HSE06 on r2SCAN+rVV10 geometries gives polar orthorhombic ZrO2 (No. 29) with 3.12% of the anions replaced by N and 1.56% of the O sites vacant to balance charge ((111) film at +2% biaxial strain, Zr32O61N2 cell, uniform polarization reversal with oxygen crossing the cation planes, through Pbcm) (remark: not checked against measurements) a switching barrier Eb of 187.6 meV per formula unit.
r2SCAN meta-GGA predicts that Li/Y co-substituted wurtzite ZnO with cation-site fractions of 8.33% Li and 8.33% Y (stress-free, one quasi-random Zn40Li4Y4O48 cell, uniform polarization reversal through the layered hexagonal structure) (remark: not checked against measurements) has a switching barrier Eb of 70.8 meV per formula unit, an energy of the switched state referenced to the as-built state, dopants staying on the same sites of -4.2 meV per formula unit and a spontaneous polarisation along c, taken as half the switched charge of 74.0 μC/cm².
HSE06 on r2SCAN+rVV10 geometries predicts that Mg/Zr co-substituted wurtzite GaN with cation-site fractions of 16.7% Mg and 16.7% Zr ((0001) film at -2% biaxial strain, one quasi-random Ga32Mg8Zr8N48 cell, lowest unconstrained path found for polarization reversal in 48 formula units) (remark: not checked against measurements) has a switching barrier Eb of 83.3 meV per formula unit.
HSE06 on r2SCAN+rVV10 geometries predicts that polar orthorhombic (Pca21) ZrO2 with Sc on 3.12% of the cation sites and H on 1.56% of the anion sites (stress-free, one quasi-random Zr31ScO63H cell, lowest unconstrained path found for polarization reversal in 32 formula units) (remark: not checked against measurements; its saddle is one of uniform reversal) has a switching barrier Eb of 39.8 meV per formula unit.
DFT-LDA predicts that wurtzite Al0.75Sc0.25N with Si on 4.17% of the cation sites and C on 4.17% of the anion sites (stress-free, one quasi-random Al34Sc12Si2C2N46 cell, uniform polarization reversal through the layered hexagonal structure) (remark: not checked against measurements) has a switching barrier Eb of 108.6 meV per formula unit, an energy of the switched state referenced to the as-built state, dopants staying on the same sites of 39.5 meV per formula unit and a spontaneous polarisation along c, taken as half the switched charge of 117.9 μC/cm².
DFT-LDA gives polar orthorhombic (Pca21) ZrO2 with La on 6.25% of the cation sites, Sc on 6.25% of the cation sites and compensating vacancies on 3.12% of the O sites (stress-free, one quasi-random Zr28La2Sc2O62 cell, lowest unconstrained path found for polarization reversal in 32 formula units) (remark: not checked against measurements; a more distorted form of the stress-free polar phase is lower; the saddle is unconfirmed) a switching barrier Eb of 1.7 meV per formula unit.
r2SCAN meta-GGA predicts that polar orthorhombic HfO2 (space group 29) with cation-site Sc at 6.25% and compensating O vacancies on 1.56% of the O sublattice ((001) film at 0% biaxial strain, one quasi-random Hf30Sc2O63 cell, uniform polarization reversal with oxygen crossing the cation planes, through Pbcm) (remark: not checked against measurements) has a switching barrier Eb of 179.5 meV per formula unit, an energy of the switched state referenced to the as-built state, dopants staying on the same sites of 1.9 meV per formula unit and a spontaneous polarisation along c, taken as half the switched charge of 68.6 μC/cm².
r2SCAN+rVV10 gives polar orthorhombic HfO2 (space group 29) with cation-site Y at 6.25% and compensating O vacancies on 1.56% of the O sublattice ((111) film at +3% biaxial strain, one quasi-random Hf30Y2O63 cell, uniform polarization reversal with oxygen crossing the cation planes, through Pbcm) (remark: not checked against measurements) a switching barrier Eb of 184.4 meV per formula unit, an energy of the switched state referenced to the as-built state, dopants staying on the same sites of -4.1 meV per formula unit, a spontaneous polarisation along c, taken as half the switched charge of 74.5 μC/cm² and an out-of-plane Ps of 41.9 μC/cm².
DFT-LDA gives Zn/Sn co-substituted wurtzite GaN with cation-site fractions of 4.17% Zn and 4.17% Sn (stress-free, one quasi-random Ga44Zn2Sn2N48 cell, uniform polarization reversal through the layered hexagonal structure) (remark: not checked against measurements) a switching barrier Eb of 459.9 meV per formula unit, an energy of the switched state referenced to the as-built state, dopants staying on the same sites of 1.3 meV per formula unit and a spontaneous polarisation along c, taken as half the switched charge of 135.1 μC/cm².
DFT (PBEsol) predicts that Pca2₁ HfO2 with Si on 3.12% and Sn on 3.12% of the cation sites (stress-free, one quasi-random Hf30SiSnO64 cell, lowest unconstrained path found for polarization reversal in 32 formula units) (remark: not checked against measurements) has a switching barrier Eb of 36.9 meV per formula unit.
r2SCAN+rVV10 predicts that polar orthorhombic (Pca21) ZrO2 with Mg on 3.12% of the cation sites, compensating vacancies on 1.56% of the O sites and uncompensated vacancies on 1.56% of the O sites (stress-free, one quasi-random Zr31MgO62 cell, uniform polarization reversal with oxygen crossing the cation planes, through Pbcm) (remark: not checked against measurements) has a switching barrier Eb of 121.9 meV per formula unit, an energy of the switched state referenced to the as-built state, dopants staying on the same sites of 9.3 meV per formula unit and a spontaneous polarisation along c, taken as half the switched charge of 65.5 μC/cm².
r2SCAN+rVV10 gives polar orthorhombic ZrO2 (space group 29) with cation-site Zn at 3.12% and compensating O vacancies on 1.56% of the O sublattice ((111) film at -2% biaxial strain, one quasi-random Zr31ZnO63 cell, uniform polarization reversal with oxygen crossing the cation planes, through Pbcm) (remark: not checked against measurements) a switching barrier Eb of 108.7 meV per formula unit, an energy of the switched state referenced to the as-built state, dopants staying on the same sites of -0.2 meV per formula unit, a spontaneous polarisation along c, taken as half the switched charge of 63.8 μC/cm² and an out-of-plane Ps of 38.1 μC/cm².
r2SCAN+rVV10 gives wurtzite Al0.75Sc0.25N co-doped with Ti on 8.33% of cation sites and C on 8.33% of anion sites (stress-free, one quasi-random Al32Sc12Ti4C4N44 cell, lowest unconstrained path found for polarization reversal in 48 formula units) (remark: not checked against measurements) a switching barrier Eb of 66.7 meV per formula unit.
DFT-LDA predicts that wurtzite Al0.75Sc0.25N with O on 6.25% of the anion sites and compensating vacancies on 2.08% of the cation sites ((0001) film at 0% biaxial strain, one quasi-random Al35Sc12N45O3 cell, lowest unconstrained path found for polarization reversal in 48 formula units) (remark: not checked against measurements) has a switching barrier Eb of 71.4 meV per formula unit.
DFT (PBEsol) gives polar orthorhombic HfO2 (space group 29) with cation-site Lu at 6.25% and compensating O vacancies on 1.56% of the O sublattice ((111) film at -2% biaxial strain, one quasi-random Hf30Lu2O63 cell, lowest unconstrained path found for polarization reversal in 32 formula units) (remark: not checked against measurements) a switching barrier Eb of 36.7 meV per formula unit.
r2SCAN+rVV10 gives Pca2₁ Hf0.5Zr0.5O2 with Y on 3.12% and P on 3.12% of the cation sites (stress-free, one quasi-random Hf15Zr15YPO64 cell, uniform polarization reversal through the tetragonal structure) (remark: not checked against measurements; probably an upper bound) a switching barrier Eb of 29.8 meV per formula unit.